First-principles data

SrZrCo4Ge4 [C2/m, monoclinic] by SevenNet-l3i5 (machine-learned potential) => lowest optical phonon at the zone centre (negative if imaginary) 84.57 cm⁻¹